Calculated properties

With r2SCAN+U shifted to the HSE06 gap, we obtain for CsBe2UCl8 [R-3, No. 148] an optical absorption edge at 1 μm⁻¹ (direct transitions only) of 3.50 eV, a calculated energy difference ΔE (absorption onset minus band gap) of 0.03 eV, an optical absorption edge at 10 μm⁻¹ (direct transitions only) of 3.75 eV, a direct-transition absorption coefficient α(589 nm) of 0.00 per μm and a photovoltaic efficiency limit of a 0.5 μm film from direct optical transitions of 1.3 %. With r2SCAN+rVV10 shifted to the HSE06 gap, we obtain for Mg5O(OH)8 [P-3m1] an optical absorption edge at 1 μm⁻¹ (direct transitions only) of 5.91 eV, a calculated energy difference ΔE (absorption onset minus band gap) of 0.08 eV, an optical absorption edge at 10 μm⁻¹ (direct transitions only) of 7.04 eV, a direct-transition absorption coefficient α(589 nm) of 0.00 per μm and a photovoltaic efficiency limit of a 0.5 μm film from direct optical transitions of 0.0 %.